DFT results

Within r²SCAN+rVV10, Ag₈Cd (I4/mmm) is found to have a calculated E_gap of 0.00 eV. Zn2GeSiN4 (I-4) was studied in HSE06, where its calculated E_gap equals 4.02 eV. Within HSE06, CrRu2Rh6 (C2/m) (+1.2% biaxial strain in the (001) plane) is found to have a calculated E_gap of 0.00 eV. Within DSH+SOC, AgAlSiSe₄ (I4̄) is found to have a calculated E_gap of 3.35 eV. Mo₃S₄Se₂ (Cm) (P = 6 GPa) was studied in GW (G0W0@HSE06), where its calculated E_gap equals 0.98 eV. When unstrained Nb2Al (phase not stated) is measured, the band gap is 0 eV (metallic, no gap). Nb₂Al (I4/mmm) (lattice fixed to that of Nb₂In) was studied in HISS, where its calculated E_gap equals 0.00 eV. Mg2Hf2Sc (I4/mmm) was studied in LDA, where its calculated E_gap equals 0.00 eV. Experimentally, SiO2 (amorphous, fused silica) has a band gap of 9.0 eV (298 K). Within PBEsol, SiO2 (Cc) is found to have a calculated E_gap of 5.60 eV. Within HSE06, Hg2Cu2S3Te (Cm) is found to have a calculated E_gap of 0.00 eV. LaPdPb (P6̄m2) (lattice fixed to that of LaPdGa) was studied in HSE06, where its calculated E_gap equals 0.00 eV. C₈H₉NOSe (P1̄) (P = 1.5 GPa) was studied in HSE06+D3(BJ), where its calculated E_gap equals 4.08 eV. Within GW (G0W0@r²SCAN), Ti3Ni3PtBi4 (Cm) is found to have a calculated E_gap of 0.55 eV.